[PET-OMat-S (machine-learned potential)] Sr2MgZn in P4/mmm: E_form = -0.12 eV atom⁻¹
[rVV10] Sc2GeO4 in R-3m: E_form = -2.19 eV atom⁻¹